Computed values

Q: What does rev-vdW-DF2 give for MoHCp2 adsorbed on Mo(321) (remark: some starts fell apart, so it may be short-lived)?
A: The shortest bond from adsorbate Mo to surface Mo is 2.53 Å, the shortest bond from adsorbate C to surface Mo is 2.24 Å, the shortest bond from adsorbate H to surface Mo is 1.91 Å, the longest Mo-C bond length within the adsorbate is 2.54 Å, the longest C-C bond length within the adsorbate is 1.54 Å and the C-H bond length within the adsorbate is 1.14 Å.